DFT results

compound; symmetry; theory; incompressibility [GPa]; experiment
Al2O3; P21/c; r²SCAN; 207; Al2O3 (phase not stated): bulk modulus = 250 GPa
CaTaN2; Pnma; r²SCAN; 178; -